Calculated properties

monoclinic Nb2NiS4Se2 in C2/m, strained +3.6% in shear between [001] and [010] | r2SCAN+D3(BJ) | density of states N(E) averaged over approximately E_F ± 0.2 eV 0.175 states/eV per atom | E_strain 1.817 meV/atom | shearing stress 0.812 GPa
orthorhombic VW3 in Immm, -2.4% (010) biaxial strain | MS2 | density of states N(E) averaged over approximately E_F ± 0.2 eV 0.411 states/eV per atom | mean Fermi velocity ⟨v_F⟩ 7.159 10⁵ m/s
D022 Pd3V in I4/mmm | HSEsol | density of states N(E) averaged over approximately E_F ± 0.2 eV 0.324 states/eV per atom | spin polarization ratio near the Fermi energy 15.80 % | maximum site-projected spin moment 1.336 μ_B
tetragonal MoNb2Ru in P4/mmm, using the Nb2MoCo cell parameters | TPSS | density of states N(E) averaged over approximately E_F ± 0.2 eV 0.469 states/eV per atom